amorphous Al2O3 with 7.2 OH per nm², N atom (bonded to 2 C and Si, and to Al of the surface) of intact adsorbed SiH2(NEt2)2, coverage 0.45 per nm²
functional: r2SCAN ΔSCF on r2SCAN+rVV10 geometries
remark: not checked against measurements; one small patch, and a learned potential made the glass; the surface is metastable, as it has a lower form
N 1s CLS relative to N bonded to 2 C and one Si in free bis(diethylamino)silane: 0.90 eV
initial-state part of the N 1s shift (relative to N bonded to 2 C and Si in gaseous SiH2(NEt2)2): 1.87 eV
final-state (screening) part of the N 1s shift (relative to N bonded to 2 C and Si in gaseous SiH2(NEt2)2): -0.97 eV

α-cristobalite SiO2(101) with 4.9 single silanols per nm², band of the Si-O stretch of OH bonded to Si (mixed with the bend of OH bonded to Si; the lower in wavenumber of 2 such; one mode per cell) at the reacting site after the step O-HfCl2(OH)* + H2O → O-HfCl(OH)2* + HCl (earlier: HfCl4 binds at O-H and loses Cl as HCl, then H2O replaces the grafted group's Cl with OH, releasing HCl), 1.6 nm² cell
functional: rev-vdW-DF2
remark: such values missed their lab check in r2SCAN+rVV10; the product may have lower forms
harmonic frequency: 912 cm-1

CdSe:I (wurtzite, P6₃mc) with I replacing 2.78% of the Se atoms (4.9×10²⁰ cm⁻³), periodic array of neutral dopants, at the undoped r2SCAN+rVV10 lattice, no spin-orbit coupling
functional: DFT-r2SCAN
remark: the same calculation in HSE06 missed its lab check
calculated energy gap change of the dopant-free host with an equal number of excess electrons in a homogeneous neutralizing background: -0.014 eV
blue shift of the absorption edge of the undoped host at the same electron concentration in jellium: 1.230 eV
optical effective mass of the undoped host with the same number of electrons added in a jellium background: 0.332 mₑ
unscreened plasma energy E_p of the undoped host with an equal conduction-electron density on a uniform positive background: 1.42 eV

V_Ga near the interface of HfO2 with the (0001) face of GaN, 6.1 Å into the GaN from interface 1, the Ga face, (0001), of GaN against HfO2, at a site bonded to 4 N
functional: DFT-r2SCAN
remark: one site in one model; the defect moves or rebonds away from this site; a broken-symmetry spin state; the same calculation in HSE06 missed its lab check
effective U for charge state +2: -0.30 eV
effective U for charge state +1: -0.14 eV